Crystal, Space group, Case, Theory, Result
Ni₃Pt, #139, "neutral vacant Ni site (Vac_{Ni}) (site 3 of 3), periodic cell with 32 atoms", r2SCAN+rVV10, DOS within ~0.4 eV of EF 1.068 states/eV per atom; spin polarisation near the Fermi level -73.60 %; net spin magnetisation per cell 21.76 μ_B; maximum site-projected spin moment 0.998 μ_B
Ga₄AuPt₃Ba₂, #115, "Pd dopant on a Pt site (Pd_{Pt}) (4-fold site), sublattice concentration 1/12", DFT-r2SCAN, DOS within ~0.4 eV of EF 0.516 states/eV per atom
Al₂La₃I₂, #2, -, DFT-PBEsol, DOS within ~0.4 eV of EF 0.656 states/eV per atom
NbSn3S7Se, P3m1, "Bi substituting for Sn (site 3 of 3), 1 in 9", HSE06+D3(BJ), DOS within ~0.4 eV of EF 0.188 states/eV per atom
Zn₄Mg₄Ba₃, #121, "K dopant on a Ba site (K_{Ba}), sublattice concentration 1/9", mBEEF, DOS within ~0.4 eV of EF 0.773 states/eV per atom
Cu₄CaP₂, #136, -, DFT-r2SCAN, DOS within ~0.4 eV of EF 0.180 states/eV per atom
CoTa₄P, #124, "neutral vacant Co site (Vac_{Co}), periodic cell with 24 atoms", HSEsol, DOS within ~0.4 eV of EF 0.556 states/eV per atom
VTi₂WC₄, #2, "Zr dopant on a W site (Zr_{W}), sublattice concentration 1/4", DFT-PBEsol, DOS within ~0.4 eV of EF 0.375 states/eV per atom